Simulation summary

Compound & Space group & Case & Functional & Remark & Axial ⁶¹Ni hyperfine coupling b (A∥ = a + 2b) [MHz] \\
\hline
tetragonal SrTiO3 & I4/mcm & Ni on Ti's site, charge -1, spin 1/2, about C1 symmetry, nucleus: Ni with 6 O at 1.90 to 2.06 Å, part of the defect and with the most spin & PBEsol on HSE06 geometries & transition-metal guests' couplings missed their lab check; some of the distortion may be the host's own; the orbital term is left out, and may be large & -66.2 \\
rutile tin dioxide & P4$_2$/mnm & Ni$_\text{Sn}$ center, charge -1, spin 3/2, about D2h symmetry, nucleus: Ni with 6 O at 2.00 to 2.03 Å, part of the defect and with the most spin & hybrid DFT (HSE06) & transition-metal guests' couplings missed their lab check; the ground state is unsure; the orbital term is left out, and may be large & 16.3 \\